Computed values

TiHfB2 (Amm2) was studied in SevenNet-l3i5 (machine-learned potential), where its shear modulus (VRH average) equals 114.7 GPa, its polycrystalline Young's modulus (Hill) equals 288.1 GPa, its Poisson's ratio from the Hill-averaged bulk and shear moduli equals 0.257, its aggregate compressional wave velocity VP equals 6.348 km s⁻¹, its speed of sound (shear waves, polycrystal) equals 3.633 km s⁻¹ and its elastic-constant Debye temperature TD equals 527.1 K. Hf2CSb (P6_3/mmc) was studied in DFT-PBEsol, where its N(E) within ~0.2 eV of EF equals 0.444 states/eV per atom, its shear modulus (VRH average) equals 70.62 GPa, its polycrystalline Young's modulus (Hill) equals 183.8 GPa, its C11 equals 210.1 GPa, its C12 equals 126.8 GPa and its C13 equals 112.7 GPa. Within DFT-PBEsol, MgHg3Te4 (P-4m2) is found to have a minimum optical phonon frequency ω_min at the Γ point (imaginary modes negative) of 19.83 cm^-1. Within vdW-DF2, Ca2AgCuP2 (P-6m2) is found to have an average volume per atom of 21.4 Å³ per atom.